tetragonal Zr₆FeNi (space group I4/mmm)
functional: MACE-MPA-0 (machine-learned potential)
shear modulus (Hill average): 33.64 GPa
Young's modulus (Hill average): 91.40 GPa
elastic constant C11: 131.3 GPa
elastic constant C12: 99.07 GPa
elastic constant C13: 89.67 GPa
elastic constant C33: 149.9 GPa